Computed values

compound  case  functional  r(Ru-O) [Å]  shortest Ru–Ru bond length [Å]  max. Ru-Ru bond distance [Å]  r(Ru_surf–C_ads) [Å]
Ru(0001), with a quarter layer of O in hcp hollows (2×2)  surface Ru atom (bonded to O and 9 Ru, and to 2 C of the adsorbate; 1.1 Å below the adsorbate-free surface's top heavy atom) beside intact adsorbed C2H2, coverage 0.99 per nm²  r²SCAN+rVV10  2.04  2.61  2.82  2.16